Computed values

Q: What does r2SCAN+D3(BJ) give for the Ag5In4(001) surface [P-1, triclinic] (8.8 Å thick film)?
A: The surface energy is 0.98 J m⁻².

Task: estimate the HSE06 result for Ga2Se5 [I4/m, tetragonal].
Answer: formation energy -0.44 eV/atom